Computed values

| formula | symmetry | case | method | remark | result |
|---|---|---|---|---|---|
| Ag8 Rh1 | I4/mmm, tetragonal | - | vdW-DF-C09 | - | density of states within about 0.2 eV of the Fermi energy 0.402 states/eV per atom |
| Au3CuIn2Sn6 | P-3m1 | (10-10) surface, 11.4 Å film | rev-vdW-DF2 | - | density of states within about 0.2 eV of the Fermi energy 0.405 states/eV per atom |
| Bi1 Mg5 | P-62m, hexagonal | (10-10) facet, film thickness 4.8 Å | HSE06 | doubtful | density of states within about 0.2 eV of the Fermi energy 0.557 states/eV per atom |
| Ba1 Pd2 Sb2 Zr1 | P-3m1, trigonal | (10-10) facet, film thickness 11.8 Å | PBEsol | - | density of states within about 0.2 eV of the Fermi energy 0.545 states/eV per atom |
| Ge2 Te3 | P-31m, trigonal | two-dimensional (2D) nanosheet, N = 4 layers | MS0 | - | density of states within about 0.2 eV of the Fermi energy 0.375 states/eV per atom |
| B4 Sc1 V1 | P6/mmm, hexagonal | (11-20) facet, film thickness 7.6 Å | r²SCAN | - | density of states within about 0.2 eV of the Fermi energy 0.394 states/eV per atom |
| Ag1 Au1 Ta1 | P4/nmm, tetragonal | (110) facet, film thickness 6.0 Å | PBEsol | - | density of states within about 0.2 eV of the Fermi energy 0.566 states/eV per atom |
| Pd1 Pt2 | I4/mmm, tetragonal | (110) facet, film thickness 7.8 Å | MS-B86bl | - | density of states within about 0.2 eV of the Fermi energy 1.691 states/eV per atom |
| Ce1 Ge2 Rh2 | I4/mmm, tetragonal | (100) facet, film thickness 8.2 Å | HISS | - | density of states within about 0.2 eV of the Fermi energy 0.392 states/eV per atom; spin polarization near the Fermi level -0.33 %; largest single-site spin moment (m_max) 1.018 μB |
| Mg1 Mn1 Sc2 | P4/mmm, tetragonal | (110) facet, film thickness 6.7 Å | HSE06 | - | density of states within about 0.2 eV of the Fermi energy 0.516 states/eV per atom; spin polarization near the Fermi level -5.02 %; largest single-site spin moment (m_max) 3.815 μB |
| Au1 Cu4 Y5 | P4/mmm, tetragonal | (101) facet, film thickness 10.2 Å | PBEsol | - | density of states within about 0.2 eV of the Fermi energy 0.691 states/eV per atom |
| Ga2 Ru1 Y6 | P-62m, hexagonal | - | PBEsol | - | density of states within about 0.2 eV of the Fermi energy 1.170 states/eV per atom; modulus of rigidity (Hill average) 21.59 GPa; Hill Young's modulus EH 58.28 GPa; C11 86.67 GPa; C12 49.08 GPa; C13 56.16 GPa |